Calculations on InAl3Ga3P4Sb3 (No. 8) (under biaxial strain of +3% in the (001) plane) with r²SCAN yield a calculated minimum direct band gap of 0.663 eV.
Calculations on BiSbIn2O6 (No. 146) with GGA-PBEsol yield a static dielectric constant of 22.
With LDA, we obtain for Ti4S3O3 (No. 5) a net magnetization of 0.0 μB/atom.
With PET-OMAD-S (machine-learned potential), we obtain for TiRhGa (No. 194) a ΔHf of -0.7 eV atom⁻¹.
Calculations on Y2SiAlC (P4/mmm) with GGA-PBEsol yield a C33 of 209.3 GPa, a C44 of 66.65 GPa, a VRH Poisson's ratio of 0.257, a polycrystalline longitudinal sound velocity of 6.433 km/s, a polycrystalline transverse sound velocity of 3.679 km/s and an elastic-constant Debye temperature TD of 460.8 K.
With HSE, we obtain for Cs2KAc3Te6 (No. 12) a ΔHf of -1.7 eV atom⁻¹.
With GGA-PBEsol, we obtain for VAl (Cmmm) a cell volume per atom of 14 Å³/atom.
Calculations on CaY2TiO6 (No. 146) (in the unit cell of CaIn2TiO6) with GGA-PBEsol yield a min. optical phonon freq. at Γ (imag. as negative) of 158.8 cm^-1, a mean high-frequency relative permittivity of 4.622, a long-wavelength refractive index n∞ averaged over polarisation directions of 2.150 and an optical birefringence (extraordinary minus ordinary) of -0.053.